Computed values

Formula & Space group & Case & Theory & Result \\
\hline
LiNaTe & #62 & - & DFT-HSE06 & calculated VBM–CBM gap 3.22 eV \\
HgAg$_2$SiSeS$_3$ & #8 & - & DFT-r2SCAN & B$_0$ 54 GPa \\
InZnAsTe & #160 & neutral vacant tellurium site (Va$_{\mathrm{Te}}$) & DFT-r2SCAN & total magnetic moment difference (cell with one vacancy minus perfect cell) 0.00 μB \\
(130)-oriented Ta$_2$YN$_4$ surface & #63 & slab: large & RPBE & RPBE ΔE$_{ads}$(*H) 0.126 eV \\
SnCdCu$_2$Te$_3$Se & #8 & - & DFT-HSE06 & calculated minimum vertical gap between the valence and conduction bands 0.61 eV \\
Cu10Hg3Zn2Sn5S20 & C2 & - & DFT-r2SCAN & formation energy from the elements -0.46 eV atom⁻¹ \\
Ti2ReIn & P4/mmm & (110) surface, slab: large & RPBE & RPBE ΔE$_{ads}$(*H) -0.99 eV \\
LaSc15W16N48 & R3 & - & r2SCANh & average volume per atom 11.6 Å3/atom \\